compound & symmetry & system & theory & remark & result \\
\hline
ZrW2TiC4 & C2/m, No. 12 & - & PET-OMAD-S (machine-learned potential) & - & bulk elastic modulus 284 GPa \\
Mg2ScAs2 & P-3m1, No. 164 & under biaxial strain of -3% in the (10-10) plane, other dimensions fixed & r2SCAN+D3(BJ) & - & density of states N(E) averaged over approximately EF ± 0.2 eV 0.415 states/eV per atom; strain energy 20.35 meV/atom; average in-plane stress (tensile positive) -5.750 GPa \\
LaNi2N4 & I4_1/a, No. 88 & - & r²SCAN & - & D_calc 6.402 g/cm^3; average nearest-neighbor distance ⟨dNN⟩ 1.917 angstrom; unit-cell parameter a 5.709 angstrom; cell parameter along the c axis 9.943 angstrom; average distance from the N site to its 2 nearest neighbors 1.840 angstrom \\
PdTl2F5 & P4/mmm, No. 123 & - & WC & doubtful: it includes the strain energy of another functional's geometry & enthalpy of formation -1.50 eV per atom \\
Pb3Sn2BeTe6 & C2/m, No. 12 & - & MACE-MPA-0 (machine-learned potential) & - & enthalpy of formation -0.25 eV per atom \\
LiNbO3-type ZnSnO3 & - & uniaxially strained by +3.6% along [1-100] & GGA-PBEsol & - & strain energy 9.319 meV/atom; uniaxial stress (tension positive) 7.422 GPa \\
Mo10B4AsP & I422, No. 97 & +2% strain along the [100] axis, no transverse cell relaxation & HSE & - & density of states N(E) averaged over approximately EF ± 0.4 eV 0.540 states/eV per atom; strain energy 7.437 meV/atom; uniaxial stress (tension positive) 9.252 GPa \\
Mn3WO6 & R-3, No. 148 & - & GW (G₀W₀@r2SCAN) & not the ground state & calculated E_gap 2.17 eV \\
AgZnGaS3 & Cm, No. 8 & biaxially strained by +1% in the (001) plane & HLE17 & - & electron effective mass m* 0.25 m_e \\
ZrMnPd6 & P4/mmm, No. 123 & - & GGA-PBEsol & - & vt (polycrystal) 2.585 km s⁻¹; θD from the mean sound velocity 349.8 K \\
W2Pd2AgAu & Imma, No. 74 & - & EAM (force field) & - & volume per atom 16.6 A^3/atom \\
RbLi2AsCl6 & R-3, No. 148 & - & HSE & - & calculated smallest direct gap 4.551 eV; directional harmonic mean hole mass ⟨1/mh*⟩⁻¹ 4.083 m_e \\
Mn3FeGe2F12 & C2 & on the lattice of Mn3FeSn2F12 & r²SCAN & - & net magnetic moment μ 1.06 μ_B/atom \\
Mo4Pt5Pd & P4/mmm, No. 123 & - & HSE & - & calculated E_gap 0.00 eV \\
TiPd2Ag4 & C2/m & - & PET-MAD-S 1.6 (machine-learned potential) & - & volume per atom 16.4 A^3/atom \\
YPo & R-3m, No. 166 & - & r²SCAN & - & enthalpy of formation -1.14 eV per atom \\
NaLaTi2O6 & P4/mmm, No. 123 & - & DFT-LDA & doubtful & directional harmonic mean hole mass ⟨1/mh*⟩⁻¹ 1.183 m_e \\
AuAgS4 & P2/c, No. 13 & - & MGGAC & - & directional harmonic mean hole mass ⟨1/mh*⟩⁻¹ 0.594 m_e \\
hexagonal close-packed Pd & - & - & GFN1-xTB (tight binding) & - & lowest zone-centre optic mode frequency (negative when imaginary) 61.12 cm^-1 \\
BaSr2FeO5 & Immm, No. 71 & magnetic moments reversed on every other (001) plane & SCAN+rVV10 & doubtful: the cells may be in different spin or electronic states, so their differences needn't come from the stated change & density of states N(E) averaged over approximately EF ± 0.4 eV 0.234 states/eV per atom; largest local magnetic moment (spin contribution) 3.405 μ_B \\
XeF3 & P21/c & - & rVV10 & - & electron effective mass m* 1.66 m_e \\
RuSn2 & I4/mcm, No. 140 & -2.4% strain along the [100] axis, no transverse cell relaxation & r²SCAN & - & density of states N(E) averaged over approximately EF ± 0.2 eV 0.550 states/eV per atom; strain energy 8.641 meV/atom; uniaxial stress (tension positive) -5.902 GPa \\
BaVS3 & Pm-3m, No. 221 & P = 6 GPa & r²SCAN & doubtful & net magnetic moment μ 0.19 μ_B/atom \\
Pt5Ag & P4/mmm & - & PET-OMAD-S (machine-learned potential) & - & volume per atom 15.2 A^3/atom \\
Cr2O & Pbcn & on the lattice of Cr2N & r²SCAN & - & density of states N(E) averaged over approximately EF ± 0.4 eV 1.066 states/eV per atom; G_VRH 90.14 GPa; modulus of elasticity (Hill average) 245.8 GPa; Poisson's ratio (Voigt–Reuss–Hill average) 0.363; polycrystalline longitudinal sound velocity 7.721 km s⁻¹; vt (polycrystal) 3.578 km s⁻¹ \\
HfFe2Pd9 & P4/mmm, No. 123 & biaxially strained by +2% in the (110) plane & AM05 & - & density of states N(E) averaged over approximately EF ± 0.4 eV 0.904 states/eV per atom; spin polarization around the Fermi energy -38.96 %; largest local magnetic moment (spin contribution) 3.339 μ_B \\
Mo2Ir3Co3 & Pm, No. 6 & +1.5% strain along the [100] axis, no transverse cell relaxation & GGA-PBEsol & - & calculated E_gap 0.00 eV \\
Al8PAs5Sb2 & R3m & -0.5% biaxial strain in the (11-20) plane & GGA-PBEsol & doubtful: the gap is so narrow that the bands may be inverted & directional harmonic mean hole mass ⟨1/mh*⟩⁻¹ 0.276 m_e \\
Al3P2As & C2/m, No. 12 & ordered variant in C2/m & PET-MAD-S 1.6 (machine-learned potential) & - & enthalpy of formation -0.35 eV per atom \\
AlB4N3P2 & Fmm2 & - & MACE-MPA-0 (machine-learned potential) & doubtful: it includes the strain energy of another functional's geometry & enthalpy of formation -0.33 eV per atom \\
CaScAl6 & P4/mmm, No. 123 & biaxially strained by -3% in the (001) plane & r²SCAN & - & volume per atom 17.4 A^3/atom \\
Ta3MoN2 & P3m1, No. 156 & biaxially strained by -3% in the (0001) plane & HISS+SOC & - & calculated E_gap 0.00 eV \\